Calculated properties

## aluminum nitride (AlN), Tiᵢ, charge state +2, 2 unpaired electrons, free-carrier scattering neglected, defect concentration 1 × 10²⁰ cm⁻³, T = 300 K, RTA
PBEsol (partly with r2SCAN force constants) + T-matrix and Boltzmann transport results
remark: the same calculation in r2SCAN missed its lab check on dopants that give free carriers; the defect's scattering is probably a little low; leaves out scattering by the defect's spin or reorientation
phonon frequency at 50% cumulative lattice thermal conductivity: 3.1 THz
phonon MFP Λ at κ_cum/κL = 50%: 450 nm